HISS run on sapphire (Al2O3), Va_O, spin state with total moment 0 μB for defect charge +2 and 1 μB for defect charge +1 (remark: this method missed its lab check) finished: transition level ε(2+/+) measured from the VBM = 4.19 eV, transition level ε(2+/+) measured down from the CBM = 5.26 eV
r2SCAN+rVV10 run on polar o-phase (Pca21) HfO2 (011) film with 8 layers of metal ions and vacuum on both sides, polar c axis, F⁻ adsorption on the positive face and F-for-O substitution on the negative face, 2 of each per 37 Å² surface cell (remark: not checked against measurements; includes the effect of the field from its faces' net charge; it may have no barrier to the lower form; only metastable) finished: surface excess energy per unit area, averaged over the top and bottom surfaces and referenced to the crystal and free HF and H2O at 0 K = 0.958 J/m², energy above the monoclinic bulk (space group P21/c), with HF and H2O referenced to the free molecules at 0 K = 322.2 meV per cation, E − E_min (E_min: lowest energy found for this film) = 33 meV per cation